First-principles data

Task: estimate the SCAN result for RuMoV2 (space group Fm-3m, No. 225) (at 1.5 GPa).
Answer: density of states within about 0.2 eV of the Fermi energy 0.393 states/eV per atom

Q: What does PBE0 give for Sc3In2N5 (space group I4/mmm)?
A: The computed band-gap energy is 2.1 eV.